We ran PBEsol on CuMnP (P4/nmm) (uniaxial [100] strain of +2.4%) and found that its DOS near E$_{F}$ (about ±0.2 eV) is 0.297 states/eV per atom and its largest local spin magnetic moment μ$_{spin}$ is 2.773 μB.
When HgPbO$_{3}$ (R32) (biaxially strained by +2% in the (0001) plane, cell otherwise fixed) is calculated with PBEsol (remark: doubtful), the DOS near E$_{F}$ (about ±0.2 eV) is 0.175 states/eV per atom.
We ran PBE on ScTi$_{3}$C$_{4}$ (Cmmm) (+3% isotropic strain within the (010) plane) and found that its DOS near E$_{F}$ (about ±0.2 eV) is 0.275 states/eV per atom, its total energy per atom referenced to zero strain is 27.32 meV/atom and its mean in-plane stress σ$_{∥}$ (positive = tensile) is 12.57 GPa.
When CoPt$_{2}$Ni (Pmmm) (-1.5% isotropic strain within the (100) plane) is calculated with PBEsol, the DOS near E$_{F}$ (about ±0.2 eV) is 1.202 states/eV per atom, the mean magnitude of the group velocity on the Fermi surface is 3.122 10⁵ m/s, the electron spin polarization in an energy window around E$_{F}$ is -42.83 %, the largest local spin magnetic moment μ$_{spin}$ is 1.851 μB, the total energy per atom referenced to zero strain is 8.900 meV/atom and the mean in-plane stress σ$_{∥}$ (positive = tensile) is -7.301 GPa.
We ran LDA+U on H2CoO2 (P-3m1) (-0.5% biaxial strain in the (0001) plane) (remark: doubtful: the average over energy may be far from the value at the Fermi level itself, and can even change the other way) and found that its DOS near E$_{F}$ (about ±0.2 eV) is 0.903 states/eV per atom.
When Hf$_{3}$TiN$_{4}$ (R$\bar{3}$m) (+2.4% isotropic strain within the (10$\bar{1}$0) plane) is calculated with PBE, the DOS near E$_{F}$ (about ±0.2 eV) is 0.346 states/eV per atom, the total energy per atom referenced to zero strain is 19.59 meV/atom and the mean in-plane stress σ$_{∥}$ (positive = tensile) is 11.48 GPa.
When alpha-MnS (-1.2% isotropic strain within the (001) plane) is calculated with PBE (remark: not the ground state), the DOS near E$_{F}$ (about ±0.2 eV) is 0.520 states/eV per atom, the mean magnitude of the group velocity on the Fermi surface is 5.541 10⁵ m/s, the electron spin polarization in an energy window around E$_{F}$ is -5.67 %, the largest local spin magnetic moment μ$_{spin}$ is 3.979 μB, the total energy per atom referenced to zero strain is 1.651 meV/atom and the mean in-plane stress σ$_{∥}$ (positive = tensile) is -1.677 GPa. In the lab, unstrained MnS (α, Fm-3m) shows an ordered moment of 5 μB (for Mn, low temperature, neutron diffraction).
We ran PBEsol on Mg$_{6}$As$_{3}$Bi (R$\bar{3}$m) and found that its DOS near E$_{F}$ (about ±0.2 eV) is 0.134 states/eV per atom.
We ran LDA on Au (I4/mmm) and found that its DOS near E$_{F}$ (about ±0.2 eV) is 0.279 states/eV per atom and its mean magnitude of the group velocity on the Fermi surface is 13.87 10⁵ m/s.
When MgHg$_{2}$N$_{2}$ (P$\bar{3}$m1) is calculated with LDA, the DOS near E$_{F}$ (about ±0.2 eV) is 0.465 states/eV per atom.
When Cr$_{2}$SbBr$_{2}$I (Pmm2) is calculated with LDA, the DOS near E$_{F}$ (about ±0.2 eV) is 0.512 states/eV per atom, the electron spin polarization in an energy window around E$_{F}$ is 83.24 % and the largest local spin magnetic moment μ$_{spin}$ is 3.722 μB.
When Ru (biaxially strained by +2.25% in the (0001) plane, cell otherwise fixed) is calculated with optB86b-vdW, the DOS near E$_{F}$ (about ±0.2 eV) is 0.837 states/eV per atom, the mean magnitude of the group velocity on the Fermi surface is 6.499 10⁵ m/s, the total energy per atom referenced to zero strain is 30.89 meV/atom and the mean in-plane stress σ$_{∥}$ (positive = tensile) is 15.47 GPa.
We ran PBEsol on MgCuZn$_{2}$O$_{4}$ (Pm) and found that its DOS near E$_{F}$ (about ±0.2 eV) is 0.437 states/eV per atom, its electron spin polarization in an energy window around E$_{F}$ is -70.42 % and its largest local spin magnetic moment μ$_{spin}$ is 0.560 μB.
We ran PW91 on GaBNAs (P3m1) (fixed AlBNAs cell) and found that its DOS near E$_{F}$ (about ±0.2 eV) is 0.209 states/eV per atom.
When HfZrTiN3 (P3m1) (-3% biaxial strain in the (0001) plane) is calculated with PBEsol (remark: doubtful: the k-mesh, or the interpolation on it, may be too coarse), the DOS near E$_{F}$ (about ±0.2 eV) is 0.328 states/eV per atom.
We ran PBE on Pb2Ge2Se3Te3 (Cm) and found that its DOS near E$_{F}$ (about ±0.2 eV) is 0.523 states/eV per atom.
We ran RPBE on Sr$_{2}$TaSnO$_{6}$ (C2/m) and found that its DOS near E$_{F}$ (about ±0.2 eV) is 0.219 states/eV per atom.
When Ge$_{2}$Si (I4/mmm) is calculated with r2SCAN, the DOS near E$_{F}$ (about ±0.2 eV) is 0.389 states/eV per atom, the mean magnitude of the group velocity on the Fermi surface is 11.67 10⁵ m/s and the relative energy vs. the Pm polymorph is 604.7 meV/atom.
When Ti4In2CO (P-3m1) (-1.5% biaxial strain in the (0001) plane, other dimensions held) is calculated with PBEsol, the DOS near E$_{F}$ (about ±0.2 eV) is 0.513 states/eV per atom, the total energy per atom referenced to zero strain is 7.192 meV/atom and the mean in-plane stress σ$_{∥}$ (positive = tensile) is -5.325 GPa.
We ran PBE on Cu$_{6}$Zn (R$\bar{3}$m) (+3% isotropic strain within the (0001) plane) and found that its DOS near E$_{F}$ (about ±0.2 eV) is 0.293 states/eV per atom.
We ran PBE on NbW$_{3}$C$_{4}$ (Imm2) (+3% isotropic strain within the (100) plane) and found that its DOS near E$_{F}$ (about ±0.2 eV) is 0.388 states/eV per atom, its total energy per atom referenced to zero strain is 43.69 meV/atom and its mean in-plane stress σ$_{∥}$ (positive = tensile) is 20.98 GPa.
When C15 Au$_{2}$Bi is calculated with LAK, the DOS near E$_{F}$ (about ±0.2 eV) is 0.220 states/eV per atom.
When CaCd$_{2}$S$_{3}$ (Cmmm) is calculated with LAK, the DOS near E$_{F}$ (about ±0.2 eV) is 0.075 states/eV per atom.
When SrCaMn$_{2}$O$_{6}$ (Fm$\bar{3}$m) is calculated with PBEsol (remark: not the ground state; doubtful), the DOS near E$_{F}$ (about ±0.2 eV) is 0.242 states/eV per atom and the electron spin polarization in an energy window around E$_{F}$ is 96.12 %.